DFT results

Calculations on the point defect P<sub>S</sub> in HgGe<sub>2</sub>S<sub>2</sub> (R-3m, #166) (1 in 14) with r2SCAN yield an a-axis length of 3.570 Å, an average distance from the dopant site to its 3 nearest neighbors of 2.377 Å and a change in cell volume per atom of -1.819 %.

With r²SCAN+SOC, we obtain for the point defect V<sub>Hf</sub><sup>0</sup> (16-fold site) in Hf<sub>4</sub>SiC<sub>2</sub> (P2<sub>1</sub>/m, #11) (28-atom cell) a DOS near E<sub>F</sub> (about ±0.4 eV) of 0.418 states/eV per atom.